DFT results

| formula | symmetry | case | method | result |
|---|---|---|---|---|
| CaSc4O6 | C2/m | - | r2SCAN meta-GGA | volume 11.6 A^3/atom |
| Sn2NaF5 | P4_2/nbc, No. 133 | - | r2SCAN meta-GGA | electronic contribution to the dielectric constant from r2SCAN 2.84 |
| Ni3Co(02-21) surface | R-3m, No. 166 | - | r2SCAN meta-GGA | specific surface energy 2.27 J m⁻² |
| NiZr2N | Cmcm, No. 63 | neutral point defect V_{N} | r2SCAN meta-GGA | total magnetic moment difference (cell with one vacancy minus perfect cell) 0.00 μB |